Computed values

diamond cubic elemental silicon, Sc<sub>i</sub>, charge +2, spin 1/2, about C3v symmetry, nucleus: Si with 4 Si at 2.35 to 2.47 Å and 1 Sc at 2.77 Å, 2.77 Å from the atom with the most spin, mean of 3 alike by DD-PBE0 on HSE06 geometries (remark: the isotropic part lacks core polarization) => isotropic ²⁹Si hyperfine coupling a 5.50 MHz, axial ²⁹Si hyperfine coupling b (A∥ = a + 2b) -1.08 MHz
beta-trisilicon tetranitride, (O<sub>i</sub>–P<sub>Si</sub>) defect complex, charge 0, spin 1/2, about Cs symmetry, nucleus: Si with 4 N at 1.73 to 1.74 Å, 3.35 Å from the atom with the most spin, mean of 2 alike by PBEsol on HSE06 geometries (remark: the isotropic part lacks core polarization) => isotropic ²⁹Si hyperfine coupling a 3.10 MHz, axial ²⁹Si hyperfine coupling b (A∥ = a + 2b) -0.56 MHz
sinoite (disilicon dinitride oxide), (H<sub>i</sub>–H<sub>i</sub>) defect complex, charge +1, spin 1/2, about C1 symmetry, nucleus: Si with 1 O at 1.62 Å and 3 N at 1.72 to 1.73 Å, 2.72 Å from the atom with the most spin by DD-PBE0 on HSE06 geometries (remark: this charge is never the stable one; the isotropic part lacks core polarization) => isotropic ²⁹Si hyperfine coupling a -1.23 MHz, axial ²⁹Si hyperfine coupling b (A∥ = a + 2b) -0.60 MHz
α-quartz silicon(IV) oxide, Cu<sub>Si</sub>, charge +1, spin 2, about C2 symmetry, nucleus: Si with 4 O at 1.60 to 1.65 Å, 3.08 Å from the atom with the most spin, mean of 2 alike by DD-PBE0 on HSE06 geometries (remark: a lower, rearranged state exists; the isotropic part lacks core polarization) => isotropic ²⁹Si hyperfine coupling a 4.70 MHz, axial ²⁹Si hyperfine coupling b (A∥ = a + 2b) -0.40 MHz
4H-carborundum (space group No. 186), Mn<sub>Si</sub>, 4H polytype, charge -1, spin 2, on the quasi-cubic site of Si, about Cs symmetry, nucleus: Si with 4 C at 1.85 to 1.90 Å, 3.12 Å from the atom with the most spin, mean of 2 alike by r²SCAN on HSE06 geometries (remark: the isotropic part lacks core polarization) => isotropic ²⁹Si hyperfine coupling a -10.2 MHz, axial ²⁹Si hyperfine coupling b (A∥ = a + 2b) -0.68 MHz
zinc-blende SiGe (space group F-43m), vacancy of Ge, an ordered alloy, charge -1, spin 1/2, about Cs symmetry, nucleus: Si with 4 Ge at 2.40 to 2.43 Å, 7.52 Å from the atom with the most spin by HSE (remark: a lower, rearranged state exists; the state is in doubt; the ground state is unsure; the isotropic part lacks core polarization) => isotropic ²⁹Si hyperfine coupling a -23.3 MHz, axial ²⁹Si hyperfine coupling b (A∥ = a + 2b) -4.37 MHz
bixbyite diindium trioxide (space group No. 206), (Si<sub>In</sub>–N<sub>O</sub>) defect complex, charge +3, spin 1/2, on the In site with 6 O at a mean 2.19 Å, about C1 symmetry, nucleus: Si with 4 O at 1.73 to 1.82 Å and 1 N at 1.79 Å, part of the defect, 1.79 Å from the atom with the most spin by PBEsol on HSE06 geometries (remark: the isotropic part lacks core polarization) => isotropic ²⁹Si hyperfine coupling a 23.2 MHz, axial ²⁹Si hyperfine coupling b (A∥ = a + 2b) -0.22 MHz